Computed values

At the r2SCAN+rVV10 level, a free-standing (101) film of 8 cation layers cut from polar orthorhombic (Pca21) ZrO2 (polar axis c, with 1 H2O taken up on each face per 37 Å² cell) (remark: not checked against measurements; it may have no barrier to the lower form; only metastable) shows an interlayer relaxation between cation layers 3 and 4 relative to the bulk (numbered from the positive polar surface) of -1.5 %, an interlayer relaxation between cation layers 4 and 5 relative to the bulk (numbered from the positive polar surface) of 2.3 %, an interlayer relaxation between cation layers 5 and 6 relative to the bulk (numbered from the positive polar surface) of 0.5 % and an interlayer relaxation between cation layers 6 and 7 relative to the bulk (numbered from the positive polar surface) of 4.7 %.